[SevenNet-l3i5 (machine-learned potential)] ordered Zn₀.₅Hg₀.₅Se [P3m1, #156]: modulus of rigidity (Hill average) = 15.24 GPa, modulus of elasticity (Hill average) = 41.31 GPa, elastic stiffness coefficient c11 = 65.72 GPa, elastic stiffness coefficient c12 = 38.35 GPa, elastic stiffness coefficient c13 = 33.31 GPa, elastic stiffness coefficient c33 = 89.09 GPa
[DFT (PBEsol)] Na₃TaO₄ [C2/m, #12]: modulus of rigidity (Hill average) = 54.87 GPa, modulus of elasticity (Hill average) = 134.8 GPa, highest zone-center phonon frequency of the computed cell = 705.9 cm⁻¹, Poisson's ratio (Voigt–Reuss–Hill average) = 0.229, isotropic aggregate VP = 5.320 km s⁻¹, shear sound speed (polycrystalline) = 3.154 km s⁻¹
[PET-OMAD-S (machine-learned potential)] MgBePb2As4 [I-4]: modulus of rigidity (Hill average) = 19.82 GPa, modulus of elasticity (Hill average) = 52.40 GPa, elastic stiffness coefficient c11 = 63.36 GPa, elastic stiffness coefficient c12 = 40.22 GPa, elastic stiffness coefficient c13 = 40.98 GPa, elastic stiffness coefficient c33 = 71.58 GPa
[PET-OMAD-S (machine-learned potential)] B3P2Sb [P3m1]: modulus of rigidity (Hill average) = 102.9 GPa, modulus of elasticity (Hill average) = 247.0 GPa, elastic stiffness coefficient c11 = 284.7 GPa, elastic stiffness coefficient c12 = 69.55 GPa, elastic stiffness coefficient c13 = 51.12 GPa, elastic stiffness coefficient c33 = 323.9 GPa
[PET-OMat-S (machine-learned potential)] ordered Zn₀.₇₅Cd₀.₂₅Se₀.₂₅S₀.₅Te₀.₂₅ [Cm, #8]: modulus of rigidity (Hill average) = 22.27 GPa, modulus of elasticity (Hill average) = 58.57 GPa, highest zone-center phonon frequency of the computed cell = 279.3 cm⁻¹, mixing enthalpy with respect to Cm Zn₄SeS₂Te and Cm Cd₄SeS₂Te = -14.06 meV/atom, Poisson's ratio (Voigt–Reuss–Hill average) = 0.315, isotropic aggregate VP = 4.123 km s⁻¹
[PET-OMat-S+D3(BJ) (machine-learned potential)] Al2BAs2Sb [Imm2]: modulus of rigidity (Hill average) = 47.04 GPa, modulus of elasticity (Hill average) = 117.9 GPa, Poisson's ratio (Voigt–Reuss–Hill average) = 0.254, Vickers hardness HV from an empirical formula = 7.103 GPa, isotropic aggregate VP = 5.695 km s⁻¹, shear sound speed (polycrystalline) = 3.272 km s⁻¹
[SevenNet-0 (machine-learned potential)] ordered Cd₀.₂Hg₀.₄Zn₀.₄Se [R3m, #160]: modulus of rigidity (Hill average) = 14.05 GPa, modulus of elasticity (Hill average) = 38.28 GPa, elastic stiffness coefficient c11 = 68.50 GPa, elastic stiffness coefficient c12 = 36.12 GPa, elastic stiffness coefficient c13 = 32.94 GPa, elastic stiffness coefficient c33 = 76.89 GPa
[DFT-LDA] CsPN2 [Fd-3m]: modulus of rigidity (Hill average) = 133.4 GPa, modulus of elasticity (Hill average) = 322.4 GPa, elastic stiffness coefficient c11 = 295.7 GPa, elastic stiffness coefficient c12 = 128.8 GPa, elastic stiffness coefficient c44 = 182.7 GPa
[r2SCAN meta-GGA] CaBiN [Pmmn, #59]: modulus of rigidity (Hill average) = 19.25 GPa, modulus of elasticity (Hill average) = 51.51 GPa, Poisson's ratio (Voigt–Reuss–Hill average) = 0.338, isotropic aggregate VP = 3.432 km s⁻¹, shear sound speed (polycrystalline) = 1.698 km s⁻¹, θD^el = 203.1 K
[PET-OMAD-S (machine-learned potential)] HfNbMo2 [P4/mmm]: modulus of rigidity (Hill average) = 38.21 GPa, modulus of elasticity (Hill average) = 106.4 GPa, elastic stiffness coefficient c11 = 250.6 GPa, elastic stiffness coefficient c12 = 129.1 GPa, elastic stiffness coefficient c13 = 124.5 GPa, elastic stiffness coefficient c33 = 232.4 GPa
[PET-MAD-S 1.6 (machine-learned potential)] LiHfNO [P6̄m2, #187]: modulus of rigidity (Hill average) = 78.11 GPa, modulus of elasticity (Hill average) = 203.4 GPa, elastic stiffness coefficient c11 = 248.5 GPa, elastic stiffness coefficient c12 = 176.3 GPa, elastic stiffness coefficient c13 = 59.13 GPa, elastic stiffness coefficient c33 = 466.2 GPa
[SevenNet-0 (machine-learned potential)] TlPO4 [I-4] (remark: doubtful: it relaxed to a cell whose proportions differ from the given one's by over 8%): modulus of rigidity (Hill average) = 7.79 GPa, modulus of elasticity (Hill average) = 20.07 GPa, elastic stiffness coefficient c11 = 33.75 GPa, elastic stiffness coefficient c12 = 1.81 GPa, elastic stiffness coefficient c13 = 13.25 GPa, elastic stiffness coefficient c33 = 18.90 GPa